DFT results

HfTi4Mn (C2/m) by r²SCAN → resistivity times mean free path along worst axis 23.5 ×10⁻¹⁶ Ω m²
CsSr$_2$OsO$_5$ (Immm) by r²SCAN → hole mass (along b) 5.8 m_e, hole mass (along a) 9.9 m_e, hole mass (along c) 18 m_e
Mg$_3$Ag$_2$Au (P4/mmm) by r²SCAN (remark: metallic, and in good metals electrons carry most of the heat) → electronic thermal conductivity by Wiedemann Franz at 300 K 140 W/(m K), bulk over shear modulus 2.27, longitudinal sound speed 4.02 km/s, transverse sound speed 2.12 km/s, mean sound speed 2.37 km/s, Debye temperature 270 K, minimum lattice thermal conductivity 0.67 W/(m K)
PtRhF6 (P-1) by r²SCAN → mean electron effective mass 5.70 m_e
ordered Na$_{1.5}$Li$_{0.5}$ZnH$_4$ (P$\bar{3}$m1) by r²SCAN → quadrupole coupling size (Zn) 12.2 MHz, highest NQR line (Zn) 3.66 MHz
LaSc$_4$Al$_5$ (P4/mmm) by r²SCAN → states at the Fermi level per eV per atom of its element (La 5d) 0.60, states at the Fermi level per eV per atom of its element (La 4f) 0.17, states at the Fermi level per eV per atom of its element (Sc 3d) 0.51, states at the Fermi level per eV per atom of its element (Al 3p) 0.18
Sc$_4$NiAl$_{12}$ (Im$\bar{3}$m) by r²SCAN → mean Bader charge (Sc) 1.33 e, mean Bader charge (Ni) -3.37 e, mean Bader charge (Al) -0.16 e
YAgAu$_2$ (Pmmn) by r²SCAN → bulk modulus 101 GPa